Simulation summary

[r2SCAN+rVV10] bare W(110) surface, full inhibitor layer of pinacolborane (bound by HBpin → BC6H12O2* + ½ H2), in-plane cell area 1.48 nm², areal density of 2.7 molecules/nm²: diameter of the largest pinhole in the layer = 1.4 Å